r²SCAN+rVV10 run on α-cristobalite SiO2(101) with 4.9 single silanols per nm², band of the rock of CH3 bonded to C (mixed with the wag of CH2 bonded to C and Zn; C-C stretch of CH3 bonded to C; the lower in wavenumber of 2 such; one mode per cell) at the reacting site after the step O-SiMe3* + ZnEt2 → O-ZnEt* + SiMe3Et (earlier: SiMe3(NMe2) binds at O-H and loses NMe2 as HNMe2), 1.6 nm² cell (remark: not checked against measurements; the product may have lower forms) finished: infrared intensity (per cell, field normal to the surface) = 2.7 km/mol